Within a search for surface states (r2SCAN+rVV10), ordered AgGaTe<sub>1.5</sub>Se<sub>0.5</sub> (C2, No. 5) (remark: may differ on a face or cut of like energy) is found to have a calculated intrusion of empty surface bands into the bulk gap of 0.00 eV, a calculated in-gap extent of occupied surface states above the bulk VBM of 0.00 eV and a calculated energy range of the band gap covered by surface states of 0.00 eV.
Ti<sub>2</sub>ON<sub>2</sub> (P1, No. 1) was studied in a search for surface states (r2SCAN) (remark: may differ on a face or cut of like energy; a learned potential puts a cut that couldn't be used 0.44 J/m² lower), where its calculated intrusion of empty surface bands into the bulk gap equals 0.00 eV, its calculated in-gap extent of occupied surface states above the bulk VBM equals 0.71 eV and its calculated energy range of the band gap covered by surface states equals 0.71 eV.
Within a search for surface states (r2SCAN), SnPtS (P2<sub>1</sub>3, No. 198) is found to have a calculated intrusion of empty surface bands into the bulk gap of 0.03 eV, a calculated in-gap extent of occupied surface states above the bulk VBM of 0.19 eV and a calculated energy range of the band gap covered by surface states of 0.21 eV.
Within a search for surface states (r2SCAN+rVV10), ordered Mg<sub>0.6</sub>Cd<sub>0.4</sub>Se (I-4m2, No. 119) (remark: may differ on a face or cut of like energy) is found to have a calculated intrusion of empty surface bands into the bulk gap of 0.00 eV, a calculated in-gap extent of occupied surface states above the bulk VBM of 0.11 eV and a calculated energy range of the band gap covered by surface states of 0.11 eV.
Ga<sub>2</sub>CuAsS<sub>2</sub> (I-4m2, No. 119) was studied in a search for surface states (r2SCAN), where its calculated intrusion of empty surface bands into the bulk gap equals 0.00 eV, its calculated in-gap extent of occupied surface states above the bulk VBM equals 0.00 eV and its calculated energy range of the band gap covered by surface states equals 0.00 eV.
delafossite GaCuO<sub>2</sub> (R-3m, No. 166) was studied in a search for surface states (r2SCAN+rVV10), where its calculated intrusion of empty surface bands into the bulk gap equals 0.04 eV, its calculated in-gap extent of occupied surface states above the bulk VBM equals 0.16 eV and its calculated energy range of the band gap covered by surface states equals 0.19 eV.
Within a search for surface states (r2SCAN+rVV10), MgTl<sub>2</sub>SiSe<sub>4</sub> (I-42m, No. 121) is found to have a calculated intrusion of empty surface bands into the bulk gap of 0.00 eV, a calculated in-gap extent of occupied surface states above the bulk VBM of 0.00 eV and a calculated energy range of the band gap covered by surface states of 0.00 eV.
Within a search for surface states (r2SCAN), Mg2CdO3 (P-3m1) is found to have a calculated intrusion of empty surface bands into the bulk gap of 0.20 eV, a calculated in-gap extent of occupied surface states above the bulk VBM of 0.00 eV and a calculated energy range of the band gap covered by surface states of 0.20 eV.
IrSbSe<sub>4</sub> (C2/m, No. 12) was studied in a search for surface states (r2SCAN), where its calculated intrusion of empty surface bands into the bulk gap equals 0.00 eV, its calculated in-gap extent of occupied surface states above the bulk VBM equals 0.00 eV and its calculated energy range of the band gap covered by surface states equals 0.00 eV.
Within a search for surface states (r2SCAN), BaTbAgS3 (C2/m) (remark: 4f levels left out) is found to have a calculated intrusion of empty surface bands into the bulk gap of 0.00 eV, a calculated in-gap extent of occupied surface states above the bulk VBM of 0.00 eV and a calculated energy range of the band gap covered by surface states of 0.00 eV.
SnAg<sub>2</sub>Te<sub>2</sub>Se (Cmc2<sub>1</sub>, No. 36) was studied in a search for surface states (r2SCAN+rVV10), where its calculated intrusion of empty surface bands into the bulk gap equals 0.00 eV, its calculated in-gap extent of occupied surface states above the bulk VBM equals 0.00 eV and its calculated energy range of the band gap covered by surface states equals 0.00 eV.
Within a search for surface states (r2SCAN+rVV10), AgMg2InTe4 (I-42m) (remark: may differ on a face or cut of like energy) is found to have a calculated intrusion of empty surface bands into the bulk gap of 0.00 eV, a calculated in-gap extent of occupied surface states above the bulk VBM of 0.08 eV and a calculated energy range of the band gap covered by surface states of 0.08 eV.
Within a search for surface states (r2SCAN), BeAl2O4 (Pnma) (remark: may differ on a face or cut of like energy) is found to have a calculated intrusion of empty surface bands into the bulk gap of 2.35 eV, a calculated in-gap extent of occupied surface states above the bulk VBM of 1.39 eV and a calculated energy range of the band gap covered by surface states of 3.74 eV.
SrGeO<sub>4</sub>H<sub>2</sub> (I-42d, No. 122) was studied in a search for surface states (r2SCAN), where its calculated intrusion of empty surface bands into the bulk gap equals 0.00 eV, its calculated in-gap extent of occupied surface states above the bulk VBM equals 0.67 eV and its calculated energy range of the band gap covered by surface states equals 0.67 eV.
chalcopyrite SnCdP<sub>2</sub> (I-42d, No. 122) was studied in a search for surface states (r2SCAN+rVV10) (remark: may differ on a face or cut of like energy), where its calculated intrusion of empty surface bands into the bulk gap equals 0.00 eV, its calculated in-gap extent of occupied surface states above the bulk VBM equals 0.00 eV and its calculated energy range of the band gap covered by surface states equals 0.00 eV.
Within a search for surface states (r2SCAN+rVV10), AlMg<sub>2</sub>AgTe<sub>4</sub> (I-42m, No. 121) (remark: may differ on a face or cut of like energy) is found to have a calculated intrusion of empty surface bands into the bulk gap of 0.14 eV, a calculated in-gap extent of occupied surface states above the bulk VBM of 0.00 eV and a calculated energy range of the band gap covered by surface states of 0.14 eV.
LaYO3 (Ibca) was studied in a search for surface states (r2SCAN), where its calculated intrusion of empty surface bands into the bulk gap equals 0.50 eV, its calculated in-gap extent of occupied surface states above the bulk VBM equals 0.42 eV and its calculated energy range of the band gap covered by surface states equals 0.92 eV.
Within a search for surface states (r2SCAN), defect chalcopyrite ZnGa2Te4 (I-4) (remark: may differ on a face or cut of like energy) is found to have a calculated intrusion of empty surface bands into the bulk gap of 0.00 eV, a calculated in-gap extent of occupied surface states above the bulk VBM of 0.38 eV and a calculated energy range of the band gap covered by surface states of 0.38 eV.
Cd<sub>2</sub>SrP<sub>2</sub> (P-3m1, No. 164) was studied in a search for surface states (r2SCAN) (remark: may differ on a face or cut of like energy), where its calculated intrusion of empty surface bands into the bulk gap equals 0.00 eV, its calculated in-gap extent of occupied surface states above the bulk VBM equals 0.00 eV and its calculated energy range of the band gap covered by surface states equals 0.00 eV.
Within a search for surface states (r2SCAN+rVV10), AgTe (Pnma, No. 62) (remark: may differ on a face or cut of like energy; a narrow gap among heavy atoms, without spin-orbit coupling) is found to have a calculated intrusion of empty surface bands into the bulk gap of 0.00 eV, a calculated in-gap extent of occupied surface states above the bulk VBM of 0.15 eV and a calculated energy range of the band gap covered by surface states of 0.15 eV.
Within a search for surface states (r2SCAN), Al3O3(PO4) (R3m) (remark: a learned potential puts a cut that couldn't be used 0.63 J/m² lower) is found to have a calculated intrusion of empty surface bands into the bulk gap of 1.20 eV and a calculated in-gap extent of occupied surface states above the bulk VBM of 1.08 eV.
Pb4SnTeS4 (R3m) was studied in a search for surface states (r2SCAN) (remark: may differ on a face or cut of like energy; a narrow gap among heavy atoms, without spin-orbit coupling), where its calculated intrusion of empty surface bands into the bulk gap equals 0.00 eV, its calculated in-gap extent of occupied surface states above the bulk VBM equals 0.00 eV and its calculated energy range of the band gap covered by surface states equals 0.00 eV.
BaSi2O5 (Cmce) was studied in a search for surface states (r2SCAN), where its calculated intrusion of empty surface bands into the bulk gap equals 0.00 eV, its calculated in-gap extent of occupied surface states above the bulk VBM equals 0.00 eV and its calculated energy range of the band gap covered by surface states equals 0.00 eV.
Within a search for surface states (r2SCAN), ordered Ba<sub>0.875</sub>Sr<sub>0.125</sub>TiO<sub>3</sub> (I4mm, No. 107) (remark: may differ on a face or cut of like energy) is found to have a calculated intrusion of empty surface bands into the bulk gap of 0.17 eV, a calculated in-gap extent of occupied surface states above the bulk VBM of 0.13 eV and a calculated energy range of the band gap covered by surface states of 0.30 eV.
Within a search for surface states (r2SCAN+rVV10), InBiSe (Pnma, No. 62) (remark: may differ on a face or cut of like energy) is found to have a calculated intrusion of empty surface bands into the bulk gap of 0.00 eV, a calculated in-gap extent of occupied surface states above the bulk VBM of 0.04 eV and a calculated energy range of the band gap covered by surface states of 0.04 eV.
Within a search for surface states (r2SCAN), HfSe<sub>2</sub>S (P2<sub>1</sub>/m, No. 11) is found to have a calculated intrusion of empty surface bands into the bulk gap of 0.05 eV, a calculated in-gap extent of occupied surface states above the bulk VBM of 0.03 eV and a calculated energy range of the band gap covered by surface states of 0.07 eV.
Within a search for surface states (r2SCAN+rVV10), defect chalcopyrite Ga<sub>2</sub>CdSe<sub>4</sub> (remark: may differ on a face or cut of like energy) is found to have a calculated intrusion of empty surface bands into the bulk gap of 0.00 eV, a calculated in-gap extent of occupied surface states above the bulk VBM of 0.66 eV and a calculated energy range of the band gap covered by surface states of 0.66 eV.
Mg<sub>2</sub>GeO<sub>4</sub> (Pnma, No. 62) was studied in a search for surface states (r2SCAN), where its calculated intrusion of empty surface bands into the bulk gap equals 0.07 eV, its calculated in-gap extent of occupied surface states above the bulk VBM equals 0.10 eV and its calculated energy range of the band gap covered by surface states equals 0.17 eV.
Cd<sub>3</sub>PrP<sub>3</sub> (P6<sub>3</sub>/mmc, No. 194) was studied in a search for surface states (r2SCAN) (remark: 4f levels left out), where its calculated intrusion of empty surface bands into the bulk gap equals 0.00 eV, its calculated in-gap extent of occupied surface states above the bulk VBM equals 0.08 eV and its calculated energy range of the band gap covered by surface states equals 0.08 eV.
Within a search for surface states (r2SCAN), ordered AgIn<sub>0.5</sub>Al<sub>0.5</sub>Se<sub>0.5</sub>S<sub>1.5</sub> (P1, No. 1) (remark: may differ on a face or cut of like energy) is found to have a calculated intrusion of empty surface bands into the bulk gap of 0.00 eV, a calculated in-gap extent of occupied surface states above the bulk VBM of 0.00 eV and a calculated energy range of the band gap covered by surface states of 0.00 eV.
ordered In<sub>0.25</sub>Ga<sub>0.75</sub>Sb (P-43m, No. 215) was studied in a search for surface states (r2SCAN+rVV10), where its calculated intrusion of empty surface bands into the bulk gap equals 0.00 eV, its calculated in-gap extent of occupied surface states above the bulk VBM equals 0.00 eV and its calculated energy range of the band gap covered by surface states equals 0.00 eV.
NdLuO3 (Pnma) was studied in a search for surface states (r2SCAN) (remark: may differ on a face or cut of like energy; 4f levels left out), where its calculated intrusion of empty surface bands into the bulk gap equals 1.48 eV, its calculated in-gap extent of occupied surface states above the bulk VBM equals 0.15 eV and its calculated energy range of the band gap covered by surface states equals 1.63 eV.